Calculated properties

crystal; space group; case; theory; result
CaPt3P; Pm; neutral calcium vacancy, supercell size: 30 atoms; DFT-HSE06; mean density of states in a window of roughly ±0.4 eV centred on EF 0.332 states/eV per atom
Zr2Fe8Si3Ge; Amm2; -; rVV10; "mean density of states in a window of roughly ±0.4 eV centred on EF 0.909 states/eV per atom; spin polarisation of the electronic states near the Fermi level -4.08 %; largest single-site spin moment (m_max) 0.970 Bohr magnetons"
Ir2Rh; Immm; palladium replacing rhodium, 1 out of 9; DFT-r2SCAN; mean density of states in a window of roughly ±0.4 eV centred on EF 1.023 states/eV per atom
Hf6C5; R-3m; neutral hafnium vacancy (site 1 of 3), supercell size: 33 atoms; HSE12s; mean density of states in a window of roughly ±0.4 eV centred on EF 0.269 states/eV per atom